O3RaSn (Pm-3m, No. 221); r²SCAN; formation enthalpy -2.4 eV/atom
In3Y2Zn (Cm, No. 8); AM05 (remark: doubtful: it includes the strain energy of another functional's geometry); formation enthalpy -0.5 eV/atom
O2RbRh (R-3m, No. 166); r²SCAN; formation enthalpy -1.2 eV/atom
Hf2SSe5Ti (P3m1, No. 156); HSE06+D3(BJ); formation enthalpy -1.5 eV/atom
C5Mo2W2Zr (P3m1, No. 156); LDA (remark: doubtful: it includes the strain energy of another functional's geometry); formation enthalpy -0.2 eV/atom
Al4PtRu3 (Pmmm, No. 47); GGA-PBEsol; formation enthalpy -0.8 eV/atom
InLuNb2O8 (Cm, No. 8); r2SCAN+D3(BJ)-ATM (remark: doubtful: it includes the strain energy of another functional's geometry); formation enthalpy -2.9 eV/atom
HISTi (R3m, No. 160); r²SCAN (remark: doubtful: it includes the strain energy of another functional's geometry); formation enthalpy -0.9 eV/atom
GeO4Sn (Cmmm, No. 65); rSCAN; formation enthalpy -1.9 eV/atom
CuScO2 (copper scandium oxide) (Pna2_1, No. 33); optB88-vdW (remark: doubtful: it includes the strain energy of another functional's geometry); formation enthalpy -2.4 eV/atom
AlAs2Ga5Sb4 (P3m1, No. 156); MACE-MPA-0 (machine-learned potential); formation enthalpy -0.1 eV/atom
AgBSSe (Cc, No. 9); RPA@r2SCAN; formation enthalpy -0.3 eV/atom